{"compound": "cubic GaSb", "system": "Ir at the Ga position", "method": "DD-RSH-CAM", "remark": "an unsure finite-size correction", "emission FWHM at 300 K for hole capture in charge state -1 [eV]": 0.21}
{"compound": "a-Ga-Zn-O (cation ratio Ga:Zn = 1:5)", "system": "O atom (neighbours Ga at 1.92 Å (which has 4 O), Zn at 1.93 Å (4 O), Zn at 2.10 Å (4 O), Zn at 2.13 Å (4 O)), defect-free, quenched sample 5", "method": "HSE06 ΔSCF on r2SCAN geometries", "remark": "not checked against measurements; a learned potential made the glass", "ΔBE(O 1s) relative to the O mean in the defect-free film [eV]": 0.15}
{"compound": "reaction N2H4* → 2 NH2* on Ru(0001) precovered with 1.9 chd per nm²", "system": "1.59 nm² cell, chd: 1,3-cyclohexadiene", "method": "rev-vdW-DF2", "remark": "this method missed its lab check on clean surfaces' barriers; the clean surface's cell may differ in width", "change in transition-state energy from the clean surface, with both energies relative to the gas [eV]": 0.43}
{"compound": "zinc-blende CdTe", "space_group": "F-43m", "system": "interstitial Al", "method": "r2SCAN+rVV10", "remark": "the guest may have taken a host atom's site", "QTAIM charge of the Al atom with the defect in the +2 charge state [e]": 1.96, "QTAIM charge of the Al atom with the defect in the +1 charge state [e]": 1.88}
{"compound": "monoclinic ZrO2", "space_group": "P21/c", "system": "La on Zr's site next to a vacancy of O, charge -2, spin 1/2, on the O site with 3 Zr at a mean 2.09 Å, about C1 symmetry, nucleus: Zr with 7 O at 2.11 to 2.26 Å, 3.27 Å from the atom with the most spin", "method": "r2SCAN on HSE06 geometries", "remark": "hardly checked against measurements for such a metal; much of the isotropic part may be the PAW potential's error; the isotropic part is numerically unsure by about 3 MHz; the orbital term is left out, and may be large; the isotropic part lacks core polarization; in a test radical the isotropic part was over 25% off the all-electron value", "isotropic component of the ⁹¹Zr hyperfine tensor [MHz]": 20.7}
{"compound": "otherwise H-covered Si(001)-2×1", "system": "band of the Ge-B stretch of BH2 bonded to Ge and Si (mixed with the bend of SiH bonded to B and two Si; skeletal bend at SiH bonded to B and two Si; the lower in wavenumber of 2 such; one mode per cell) at the reacting site after the step BH3(g) → BH2* + H* (at the two atoms of one dimer (bare Si and bare Ge)), 2.4 nm² cell", "method": "PBEsol", "remark": "other bonds also changed, which the equation doesn't show; the product may have lower forms", "average length of the bonds undergoing the stretching vibration [angstrom]": 1.985}
{"compound": "α-cristobalite SiO2(101) with 4.9 single silanols per nm²", "system": "band of the umbrella of CH3 bonded to Si (3 modes per cell) at the reacting site before the step O-SiMe3* + Al2Me6 → O-Al2Me5* + SiMe4 (earlier: SiMe3(NMe2) binds at O-H and loses NMe2 as HNMe2), 1.6 nm² cell", "method": "PBEsol", "remark": "not checked against measurements", "integrated IR absorption intensity per cell, polarised along the surface normal [km/mol]": 24}
{"compound": "bare TiSi2 (001) substrate (C54 phase)", "system": "C atom (bonded to 3 H and B, and to Ti of the surface; one of 2 alike) of intact adsorbed BMe3, coverage 0.64 per nm²", "method": "r2SCAN+rVV10", "remark": "the thin slab distorts; the surface is metastable, as it has a lower form; a bond of the surface opens", "smallest bond length d(C–H) [angstrom]": 1.10, "largest bond length d(C–H) [angstrom]": 1.12, "bond distance R(C–B) [angstrom]": 1.63, "adsorbate–substrate bond distance d(C–Ti) [angstrom]": 2.68, "vertical offset Δz from the highest non-H atom of the pre-adsorption surface [angstrom]": 2.4}
{"compound": "wurtzite AlN", "space_group": "P63mc", "system": "Be on Al's site next to Si on Al's site, charge +1, spin 1/2, about Cs symmetry, nucleus: Si with 4 N at 1.77 to 1.78 Å, part of the defect, 4.97 Å from the atom with the most spin", "method": "HSE06", "remark": "the isotropic part lacks core polarization", "²⁹Si A-tensor principal component of least magnitude [MHz]": -0.17, "²⁹Si hyperfine parameter A2 (principal values ordered by magnitude) [MHz]": -0.23, "largest-magnitude principal value of the ²⁹Si hyperfine tensor [MHz]": -1.25}
{"compound": "GaP (F-43m) with Se on 6.25% of the P sites (1.5×10²¹ cm⁻³)", "system": "periodic array of neutral dopants, at the undoped r2SCAN lattice, no spin-orbit coupling", "method": "r2SCAN", "remark": "the same calculation in HSE06 missed its lab check", "computed doping-induced band gap change between the host-like band edges [eV]": -0.012}
{"compound": "otherwise pristine GaAs(001)-(2×4)β2", "system": "reaction AsH2C(CH3)3(g) + CH3* → AsHC(CH3)3* + CH4(g) (exchange with a surface group; the molecule's H atom bonds to the surface group's C atom, and the rest of the molecule stays on the surface) at a surface Ga atom at the trench's edge, a neighbouring As bears H, 2.55 nm² cell", "method": "rev-vdW-DF2//r2SCAN+rVV10", "remark": "not checked against measurements", "energy barrier measured from the adsorbed state [eV]": 1.44, "ΔE‡ measured from the infinitely separated reactants [eV]": 0.59, "reverse activation energy from the adsorbed products [eV]": 1.20}
{"compound": "monoclinic HfO2", "space_group": "P21/c, no. 14", "system": "complex of Sc at the Hf position and Nb at the Hf position, in its lowest form at each charge", "method": "HSE06", "remark": "not checked against measurements", "ΔEf (q = 0) at a hydrostatic volume change ΔV/V0 = -1.5% [meV]": -70, "ΔEf (q = 0) at a hydrostatic volume change ΔV/V0 = +1.5% [meV]": 67, "formation energy at -2% (001) biaxial strain relative to the unstrained crystal, q = 0 [meV]": -174, "formation energy at +2% (001) biaxial strain relative to the unstrained crystal, q = 0 [meV]": 121, "ΔE^f (q = 0, σ ∥ [100], ε = -1%) [meV]": -21, "ΔE^f (q = 0, σ ∥ [100], ε = +1%) [meV]": 21}
{"compound": "regular As-As bond near the Al2O3/As-terminated GaAs(001) interface", "system": "1.0 Å into the GaAs from interface 1, the upper As-terminated (001) face of GaAs against Al2O3, total charge 0, reaction: As-As + NH3 → As-NH2 + H-As", "method": "RPBE + transition-state theory with a kT/h prefactor", "remark": "one path at one site in one model; not checked against measurements", "log10 kf (kf in s⁻¹, ZPE-corrected) at 125 °C": -7.4, "log10 kf (kf in s⁻¹, ZPE-corrected) at 400 °C": 1.1}
{"compound": "Zn2SnO4", "space_group": "P4122, no. 91", "system": "W interstitial, in the growth that favours it most, with chemical potentials relative to the elements of -1.16 eV for W", "method": "r2SCAN with HSE06 band edges", "remark": "a lower state may be missing; the guest may have taken a host atom's site; an unsure finite-size correction; not checked against measurements", "E_form at the VBM (q = +6) [eV]": -8.25, "E_form at the VBM (q = +5) [eV]": -7.39}
{"compound": "zinc blende AlN with Ga on 8.33% of the cation sites and Gd on 8.33% of the cation sites", "system": "stress-free, one quasi-random Al40Ga4Gd4N48 cell", "method": "PBEsol", "remark": "the same calculation in HSE06 missed its lab check; 4f levels left out", "computed band gap (counting any defect levels) [eV]": 2.94}
{"compound": "ZrC", "space_group": "Fm-3m, no. 225", "system": "vacancy-mediated migration of Si, on Zr's site, paired with a vacancy of Zr, rich limits set by the pure elements or spontaneous vacancies, ignoring other compounds", "method": "optB86b-vdW on r2SCAN geometries", "remark": "the same calculation in r2SCAN missed its lab check; a lower path may be missing; diffusion in real samples may be far faster", "Ea for diffusion, equilibrium cv, Zr-rich [eV]": 9.57, "Ea for diffusion, equilibrium cv, C-rich [eV]": 8.39}
{"compound": "elementary step SiH2F* + * → SiH2* + F* on Pt(111)", "method": "rev-vdW-DF2", "remark": "this method missed its lab check; only an estimate, as no saddle converged; further bonds break past the saddle; the top lies below the separated reactants or products", "energy barrier for the surface reaction from the adsorbed initial state [eV]": 0.73}
{"compound": "germanium-doped 2H-WSe2 (P63/mmc) at a doping level of 6.7×10²⁰ atoms/cm³ (2.08% Se-site substitution)", "system": "bulk layered crystal, periodic array of neutral dopants, at the undoped r2SCAN+rVV10 lattice, no spin-orbit coupling", "method": "r2SCAN on r2SCAN+rVV10 geometries", "remark": "not checked against measurements", "EC(doped) − EC(undoped) with the host cores aligned [eV]": 0.017, "unfolded spectral weight of the conduction band minimum [%]": 97, "atom-projected weight of Ge at the conduction band edge EC [%]": 0.2}
{"compound": "amorphous In-Ga-Zn-O (In:Ga:Zn = 3:2:1)", "system": "O atom (bonded to 2 In and 2 Zn; 3.47 Å from the defect) at interstitial H (charge -1; as H on metal; nearest metals In at 1.8 Å, In at 1.9 Å, Zn at 3.0 Å, In at 3.2 Å and Ga at 3.2 Å)", "method": "LAK on r2SCAN geometries", "remark": "such values missed their lab check; a learned potential made the glass; usually not the lowest form at this charge; includes a lasting rearrangement of the glass", "¹⁷O quadrupole coupling C_Q (eQV_zz/h) [MHz]": -2.81}
{"compound": "near-interface O vacancy with added NH, for a-HfO2 on a-In2O3", "system": "1.0 Å into the amorphous HfO2 from interface 1", "method": "HISS", "remark": "one site in one model; shallow levels aren't counted; the passivant doesn't stay bonded at the defect; the defect moves or rebonds away from this site; a nearby site is lower; a lower state of another sort isn't counted; includes a wider rearrangement of the stack; a more oxidized form may be more stable; its depth differs with its charge", "energetically favored charge state with the Fermi level at the top of the valence band of amorphous In2O3 [e]": 6}
{"compound": "near-interface V_Si at SiO2/4H-SiC(1-100)", "system": "0.2 Å into the 4H-SiC from interface 2, at a site bonded to 3 C + 1 O", "method": "HSE06", "remark": "one site in one model; the defect moves or rebonds away from this site", "total spin magnetisation in charge state +1 [Bohr magnetons]": 1, "shortest O–C separation across the vacancy, charge state +1 [angstrom]": 1.32, "maximum Hirshfeld spin moment on a single atom (Si), charge state +1 [Bohr magnetons]": 0.35}
{"compound": "single Pd-for-Ta substitution 4.2 Å under the terminating Si plane of TaSi2(10-12)", "method": "r2SCAN+rVV10 on rescaled rev-vdW-DF2 geometries", "remark": "the same calculation in rev-vdW-DF2 missed its lab check on pure metals", "E_sub (Pd replacing Ta, solid Pd and Ta as references) [eV]": 2.09}
{"compound": "vapor-phase ligand metathesis of TiHBr3 with BH3 giving TiH2Br2 and BH2Br", "method": "ωB97M-V//ωB97X-D3(BJ)", "remark": "not checked against measurements", "H(products) − H(reactants) at 298 K [kJ mol⁻¹]": 100.0, "ΔG of reaction at 100 °C and 1 bar [kJ mol⁻¹]": 90.9, "ΔG of reaction at 200 °C and 1 bar [kJ mol⁻¹]": 87.9, "ΔG of reaction at 300 °C and 1 bar [kJ mol⁻¹]": 84.8, "ΔG of reaction at 400 °C and 1 bar [kJ mol⁻¹]": 81.5}
{"compound": "monolayer GaSe-type AlSe on a polar monolayer of CuInP2Se6", "system": "√3×√3 on 1×1 cells, rotated by 30°, the polar layer strained to fit, the polar layer's dipole towards GaSe-type AlSe, which lies on its side with the Cu", "method": "rev-vdW-DF2", "remark": "not checked against measurements; sensitive to the choice of valence shells", "interlayer binding energy [meV/Å^2]": 17.49, "interlayer gap Δz between the interfacial atomic planes [angstrom]": 3.230}